{"compound": "hydroxylated α-Al₂O₃(0001) surface bearing 15.3 bridging OH per nm²", "system": "reaction O-H* + Ti(OMe)4 → O-Ti(OMe)3* + MeOH (first ligand exchange), cell area 1.37 nm²", "method": "HSE06-D3(BJ)//r2SCAN+rVV10", "calculated band gap of the thin slab before the reaction step (surface states included) [eV]": 5.65, "energy of the slab's highest occupied state with respect to vacuum prior to reaction [eV]": -6.32, "E_LUMO − E_vac of the slab before reaction [eV]": -0.67, "calculated band gap of the thin slab at the transition state (surface states included) [eV]": 5.16, "calculated band gap of the thin slab after the reaction step (surface states included, any gas-phase product removed) [eV]": 5.56, "energy of the slab's highest occupied state with respect to vacuum after reaction and desorption of any gaseous byproduct [eV]": -6.72}
{"compound": "clean (1̄11)-oriented monoclinic ZrO₂ surface", "system": "Cl atom (bonded to Si, and to Zr of the surface; one of 2 alike) of intact adsorbed SiCl4, at a coverage of 0.75/nm²", "method": "r2SCAN ΔSCF on r2SCAN+rVV10 geometries", "remark": "its lab check passed, but had no case like this; at best metastable, as a reacted form is lower", "Cl 2p3/2 core-level binding energy (CLBE, from the surface's pre-adsorption vacuum level, aligned to one measured peak) [eV]": 204.28}
{"compound": "interstitial H in amorphous In-Si-Zn oxide (In:Si:Zn = 3:1:2)", "system": "charge -1, with H bonded to Zn at 1.58 Å, Zn at 1.86 Å, and 2.35 Å from the nearest O", "method": "DFT-r2SCAN", "remark": "a learned potential made the glass; this method's wavenumbers just missed their lab check", "highest H vibrational frequency in the harmonic approximation [1/cm]": 1779, "net charge on H by Bader partitioning [e]": -0.42}
{"compound": "diamond (carbon)", "system": "H at an interstitial site complexed with a substitutional Mg impurity, charge -1, Cs symmetry, atom: the defect's H, with 1 C and 1 Mg as neighbours", "method": "DFT-r2SCAN", "remark": "may depend on the cell's size and k-points", "largest principal self-force constant with all other atoms frozen [eV/Å²]": 53.5, "intermediate principal value of the onsite force-constant tensor Φ_ii (all other atoms clamped) [eV/Å²]": 3.33, "self-force constant along the softest principal axis with the rest of the lattice frozen [eV/Å²]": 3.03, "decrease in harmonic zero-point energy on replacing hydrogen with deuterium [meV]": 98}
{"compound": "amorphous In-Ga-Zn oxide (In:Ga:Zn = 3:1:1)", "system": "In atom (bonded to 5 O; 3.33 Å from the defect) at an O vacancy holding two H (charge 0; as two H on metals; the missing O was bonded to 2 In and 1 Ga; nearest metals In at 1.8 Å, Ga at 2.0 Å, In at 2.9 Å, Zn at 3.1 Å and In at 3.3 Å)", "method": "DFT-r2SCAN", "remark": "not checked against measurements; a learned potential made the glass; includes a lasting rearrangement of the glass; with the core hole its sign may differ", "initial-state ΔBE(In 1s) vs. the In mean in the defect-free film [eV]": 0.75, "In 1s BE shift (initial state only, same atom, defective minus pristine) [eV]": 0.44}
{"compound": "CH3 adsorbed on Ru(0001) precovered with 5.9 C2H5 per nm²", "system": "1.02 nm² cell", "method": "optB88-vdW//rev-vdW-DF2", "remark": "the same calculation in rev-vdW-DF2 missed its lab check on clean surfaces", "adsorption energy ΔE_ads (exothermic negative) [eV]": -1.67, "weakening of adsorption relative to the clean surface (positive if weaker) [eV]": 0.66}
{"compound": "gallium monoarsenide", "system": "As vacancy complexed with S at the As position, net spin moment: 1 μB for charge +1, 0 μB for charge 0", "method": "DD-r2SCAN", "remark": "one charge is never the lowest (negative U); one vibration describes it poorly; from an extrapolated curve; such barriers missed their lab check, and real ones can be far lower", "E_b,p (classical, CC diagram, q = 0 before capture) [eV]": 0.01, "Marcus barrier for valence-band hole capture by the 0 charge state [eV]": 0.00}
{"compound": "monoclinic HfO₂(1̄11), initially bare, with O replaced by 2 Cl at 3.1 per nm²", "system": "recoil ejection of Hf from the surface, kick along the outward normal to Hf, 4 Hf-O and 2 Hf-Cl bonds to the surface, 2.33 Å below the highest atom, 1.31 nm² cell at 0 K, one trajectory at 21.91 eV recoil", "method": "r2SCAN molecular dynamics", "remark": "may be off, as the trajectory didn't conserve energy well", "ejection angle from the surface normal as the HfCl₂O clears the surface [deg]": 57, "E_trans,∥(HfCl₂O) on clearing the surface [eV]": 1.34, "internal kinetic energy of HfCl₂O at the moment of escape [eV]": 2.31, "E_k(slab) when the HfCl₂O gets clear of the surface [eV]": 4.62, "largest displacement of any substrate atom when the HfCl₂O fragment breaks free of the surface [Å]": 1.92}
{"compound": "N diffusion in bulk bcc W", "method": "DFT-PBEsol", "remark": "the same calculation in r2SCAN missed its lab check", "total activation energy for diffusion [eV]": 0.76}
{"compound": "amorphous SiO₂ surface with F at an areal density of 4.1 atoms/nm²", "system": "C atom (bonded to 2 H, C and Si) of intact adsorbed (3-aminopropyl)triethoxysilane, at a coverage of 0.69/nm²", "method": "r2SCAN+rVV10", "remark": "one small patch, and a learned potential made the glass; the surface is metastable, as it has a lower form", "d_C-H [Å]": 1.09, "internuclear distance of the carbon-carbon bond [Å]": 1.54, "d_C-Si [Å]": 1.85, "height along the surface normal, measured from the adsorbate-free slab's topmost heavy atom [Å]": -1.0}
{"compound": "elementary step Si₂Cl₆* → SiCl₂SiCl₃* + Cl* on tetragonal MoSi₂(112) (Si termination) with N(CH₃)₂ pre-adsorbed at 3.2 per nm²", "system": "supercell area of 1.24 nm²", "method": "RPBE//rev-vdW-DF2", "remark": "the barrier may be too low, as DFT didn't follow the whole path", "saddle-point energy with respect to the gaseous reactant [eV]": 1.34}
{"compound": "hydrogen-occupied oxygen vacancy (one H) in a-In-Mg-Zn-O, metal atomic ratio In:Mg:Zn = 3:1:2", "system": "defect charge +1, In–H bond of 1.71 Å, H to nearest O 2.41 Å", "method": "DFT-r2SCAN", "remark": "a learned potential made the glass; this method's wavenumbers just missed their lab check", "highest H vibrational frequency in the harmonic approximation [1/cm]": 1810, "net charge on H by Bader partitioning [e]": -0.35}